Computed values

## amorphous HfO2 with 6.7 OH per nm², reaction O-H* + Hf(NMe2)4 → O-Hf(NMe2)3* + HNMe2 (Hf(NMe2)4 = tetrakis(dimethylamido)hafnium) at a full inhibitor layer of (3-aminopropyl)triethoxysilane (bound by APTES + H* → SiC7H18NO2* + C2H6O; 1.7 per nm²), less one molecule per cell,, 1.19 nm² cell, gas at 10 Pa
transition-state theory on optB88-vdW//r2SCAN+rVV10 results
remark: not checked against measurements; one patch of a glass that a learned potential made; the reference layer relaxed to a lower form; with estimated vibrations
log10 of the net turnover frequency in s⁻¹ at 150 °C, neglecting competing reactions: 4.1
log10 of the net turnover frequency in s⁻¹ at 250 °C, neglecting competing reactions: 4.1
log10 of the net turnover frequency in s⁻¹ at 350 °C, neglecting competing reactions: 4.0

## clean (100) surface of TiN, reaction [C6H6N]* + Mo(MeCp)(CO)2(NO) → [C6H6N]Mo(MeCp)(CO)(NO)* + CO (Mo(MeCp)(CO)2(NO) = dicarbonyl(methylcyclopentadienyl)(nitrosyl)molybdenum) at a full inhibitor layer of aniline (bound by aniline → C6H6N* + ½ H2; 4.5 per nm²), less one molecule per cell,, 1.78 nm² cell, gas at 10 Pa
transition-state theory on rev-vdW-DF2//r2SCAN+rVV10 results
remark: not checked against measurements; from a constrained structure, not a true saddle; its electronic state is in doubt; with estimated vibrations
log10 of the net turnover frequency in s⁻¹ at 150 °C, neglecting competing reactions: -17.5
log10 of the net turnover frequency in s⁻¹ at 250 °C, neglecting competing reactions: -14.8
log10 of the net turnover frequency in s⁻¹ at 350 °C, neglecting competing reactions: -13.0

## clean (110) surface of tungsten, (cyclopentadienyl)tris(dimethylamido)zirconium adsorbed on a full inhibitor layer of (dimethylamino)trimethylsilane (bound by SiMe3(NMe2) → SiC5H14N* + ½ H2; 2.0 per nm²), less one molecule per cell,, 1.48 nm² cell
transition-state theory on optB88-vdW//r2SCAN+rVV10 results
remark: not checked against measurements; with estimated vibrations
Arrhenius parameter Ea of molecular desorption at 250 °C: 1.87 eV
common logarithm of k_des in s⁻¹ for the molecularly adsorbed species leaving intact at 150 °C: 1.8
common logarithm of k_des in s⁻¹ for the molecularly adsorbed species leaving intact at 250 °C: 6.1
common logarithm of k_des in s⁻¹ for the molecularly adsorbed species leaving intact at 350 °C: 9.0

## SiO2(101) (α-cristobalite, NH2 coverage 4.9 nm⁻²), reaction N-H* + MoOCl4 → N-MoOCl3* + HCl, 1.63 nm² cell
optB88-vdW//r2SCAN+rVV10 results
remark: not checked against measurements; the slab has a lower form; the surface is metastable, as it has a lower form
ΔE_rxn (separated reactants → separated products): -0.42 eV

## clean (0001) surface of ruthenium, reaction C3H8ClSi* + H2O → SiMe3Cl + OH* at a full inhibitor layer of chlorotrimethylsilane (bound by SiMe3Cl → SiC3H8Cl* + ½ H2; 2.5 per nm²), 1.57 nm² cell
rev-vdW-DF2//r2SCAN+rVV10 results
remark: r2SCAN+rVV10 missed its lab check on layers' densities and losses; a barrierless path may exist; a higher saddle may lie on the way; other bonds change too; some of the layer's molecules broke further as it was packed
apparent barrier (transition state vs. separated reactants): -0.02 eV
largest local barrier along the path, from an on-path minimum: 0.66 eV